Compound	System	Method	Highest occupied level of the slab (before the step, relative to vacuum) [eV]	Lowest unoccupied level of the slab (before the step, relative to vacuum) [eV]	Highest occupied level of the slab (after the step, with any gaseous product gone, relative to vacuum) [eV]	Lowest unoccupied level of the slab (after the step, with any gaseous product gone, relative to vacuum) [eV]
(0001)-oriented β-Si₃N₄ covered by NH₂ and NH species at respective areal densities of 6.0 and 6.0 per nm²	etch step (*N)2(*NH)SiCl + HCl(g) + H2O(g) → (*N)(*NH)SiCl2 + *NH + H2O(g) (HCl breaking the Si-N back bond (to *N), with H2O as the proton's relay), 1.50 nm² surface cell	r²SCAN+rVV10	-4.51	-0.60	-4.88	-0.91